When C on O's site next to Mg on Si's site in alpha-quartz SiO2 [P3221] is calculated with HSE (remark: C_O–Mg_Si(+2) has rearranged away from the named sites; C_O–Mg_Si(+2) may not be converged; shallow levels aren't counted), the highest stable charge is 2 e.